When Sr2PtI(0 0 1) surface [#11] (9.0 Å film) is calculated with DFT-r2SCAN, the mean nearest-neighbor separation is 3.142 Å, the separation of the film's two opposite outermost atomic planes is 7.761 Å and the shortest interatomic distance d_min is 2.943 Å. We ran DFT-r2SCAN on HfPd8Al2(0 1 0) surface [#71] (10.3 Å film) and found that its mean nearest-neighbor separation is 2.586 Å, its separation of the film's two opposite outermost atomic planes is 9.511 Å and its shortest interatomic distance d_min is 2.467 Å. We ran DFT-PBEsol on YFeSi(1 0 0) surface [#129] (6.0 Å film) and found that its mean nearest-neighbor separation is 2.421 Å, its separation of the film's two opposite outermost atomic planes is 4.184 Å and its shortest interatomic distance d_min is 2.250 Å. We ran DFT-r2SCAN on CoPdP(1 0 0) surface [#129] (8.9 Å film) and found that its mean nearest-neighbor separation is 2.226 Å, its separation of the film's two opposite outermost atomic planes is 7.207 Å and its shortest interatomic distance d_min is 2.144 Å. When NbCo(0 1 0) surface [#62] (7.9 Å film) is calculated with DFT-r2SCAN, the mean nearest-neighbor separation is 2.441 Å, the separation of the film's two opposite outermost atomic planes is 5.825 Å and the shortest interatomic distance d_min is 2.439 Å. When the (1 1 1) surface plane of platinum(II,IV) oxide (Pt3O4) [#223] (8.1 Å film) is calculated with DFT-r2SCAN, the mean nearest-neighbor separation is 1.944 Å, the separation of the film's two opposite outermost atomic planes is 6.489 Å and the shortest interatomic distance d_min is 1.899 Å. We ran DFT-r2SCAN on Hf4SiP(1 0 1) surface [#124] (8.1 Å film) and found that its mean nearest-neighbor separation is 2.654 Å, its separation of the film's two opposite outermost atomic planes is 6.597 Å and its shortest interatomic distance d_min is 2.566 Å. We ran DFT-HSE06 on SrRhO6I(11-20) surface [#149] (10.4 Å film) and found that its mean nearest-neighbor separation is 1.923 Å, its separation of the film's two opposite outermost atomic planes is 10.10 Å and its shortest interatomic distance d_min is 1.727 Å.